Simulation summary

Task: estimate the BEEF-vdW on rev-vdW-DF2 geometries result for an ordered monolayer of the carboxylic acid C11H5F17O2 (R-COOH → RCOO* + H*, R = 1H,1H,2H,2H-perfluorodecyl, H* on a surface anion) on anatase-type TiO2 with a clean exposed (101) plane (areal density 2.58 nm⁻², 1-molecule supercell) (remark: not checked against measurements).
Answer: energy change per molecule on reaction of the gas with the uncoated surface (negative if energy is released) -1.75 eV